monoclinic YTa3N6 in P21/m
functional: r²SCAN + SOC
r2SCAN band gap with spin-orbit coupling: 0.82 eV

orthorhombic La2CuInSe4 in Cmcm
functional: r²SCAN+rVV10 shifted to the HSE06 gap
long-wavelength index of refraction: 2.79
electronic contribution to the dielectric constant: 7.79
refractive index n (λ = 589 nm): 3.10
birefringence in the long-wavelength limit: 0.024
birefringence Δn at 589 nm: 0.139
direct absorption edge (α = 1 μm⁻¹): 1.65 eV

C10H14N8O5 in Pmmn
functional: r²SCAN+rVV10
formation enthalpy: -0.4 eV atom⁻¹

CuZnSn in F-43m
functional: DFT (r2SCAN)
real permittivity ε′ at 633 nm: 0.60
imaginary part of the dielectric function at 633 nm: 13

triclinic MnPF in P-1
functional: r²SCAN shifted to the HSE06 gap
long-wavelength index of refraction: 3.09
electronic contribution to the dielectric constant: 9.54
refractive index n (λ = 589 nm): 3.19
birefringence in the long-wavelength limit: 1.439
birefringence Δn at 589 nm: 1.340
direct absorption edge (α = 1 μm⁻¹): 1.15 eV

monoclinic MnPtTe4 in C2/m
functional: r²SCAN+rVV10
remark: metallic, and in good metals electrons carry most of the heat
bulk modulus divided by modulus of rigidity: 1.90
longitudinal sound velocity: 3.11 km s⁻¹
sound velocity vT (shear mode): 1.73 km s⁻¹
Debye sound velocity vD: 1.93 km s⁻¹
ΘD: 194 K
κph,min: 0.42 W m-1 K-1

hexagonal Sc6MoAs2 in P-62m
functional: DFT (r2SCAN)
total magnetic moment per atom: 0.0 Bohr magnetons per atom

monoclinic LaIrPdSn2 in P21/m
functional: DFT (r2SCAN)
elastic tensor component C44: 12.0 GPa
elastic tensor component C55: 21.3 GPa
elastic tensor component C66: 11.4 GPa
elastic tensor component C15: 10.0 GPa
elastic tensor component C25: -6.1 GPa
elastic tensor component C35: -7.3 GPa

hexagonal Zr2CrAl3 in P63/mmc
functional: DFT (r2SCAN)
absolute value of eQV_zz/h at the chromium nucleus: 9.16 MHz
maximum chromium nuclear quadrupole resonance (NQR) frequency: 4.58 MHz
principal EFG component Vzz at the Al site: -1.54 ×10²¹ V/m²
quadrupole asymmetry parameter for aluminum: 0.07
absolute value of eQV_zz/h at the aluminum nucleus: 5.48 MHz
maximum aluminum nuclear quadrupole resonance (NQR) frequency: 1.64 MHz

AcUHfS6 in P-31c
functional: r²SCAN+rVV10
number of electrons in occupied 5d states per Hf atom: 2.5
number of electrons in occupied 3p states per S atom: 4.5
sulfur 3p band centre (filled states only, valence band top at zero): -2.16 eV

BaAl2Se4 in P4/nbm
functional: r²SCAN+rVV10
average QTAIM charge of Ba: 1.51 e
average QTAIM charge of Al: 2.23 e
average QTAIM charge of Se: -1.50 e

HfZrTiPd4P4 in Pm
functional: DFT (r2SCAN)
elastic tensor component C46: -0.6 GPa